Simulation summary

1. Si (silicon), Zn(Si), charge -1, spin 1/2, about Cs symmetry, nucleus: Si with 4 Si at 2.36 Å, 7.73 Å from the atom with the most spin, mean of 2 alike: HSE06 (remark: the isotropic part lacks core polarization) weakest principal silicon-29 hyperfine coupling -3.58 MHz, ²⁹Si principal hyperfine coupling constant (intermediate in magnitude) -3.84 MHz, ²⁹Si A-tensor eigenvalue of greatest magnitude -8.87 MHz
2. CH₃CH₂CH₂CH* → CH₃CH₂CH₂C* + H* on the Al-terminated RuAl(100) surface: harmonic transition-state theory on rev-vdW-DF2 (remark: this method missed its lab check on barriers) log10 k_f(200 °C) in s⁻¹ -1.0, log10 k_f(300 °C) in s⁻¹ 1.4, log10 k_f(400 °C) in s⁻¹ 3.2, base-10 logarithm of the per-site reverse rate constant in s⁻¹ at 300 °C and unit coverages 6.7
3. otherwise H-passivated Si(001)-2×1 surface, reaction BH2* + H* → BH* + H2(g) (elimination from an adsorbed fragment; the group's H leaves with the other site's H) at neighbouring atoms of two dimers in one row (Ge-BH2 and Ge-H), surface cell area 2.36 nm²: HSE06-D3(BJ)//r2SCAN+rVV10 (remark: not checked against measurements; a lower path may exist; other bonds change too; the surface rearranged as it relaxed) reaction barrier 3.00 eV
4. electron-induced loss of a singly charged fluorine cation from gas-phase CoHF₂ leaving neutral CoHF and 2 free electrons: PBE0-D3(BJ)//ωB97X-D3(BJ) (remark: not checked against measurements) thermochemical threshold E_th(0 K) 21.00 eV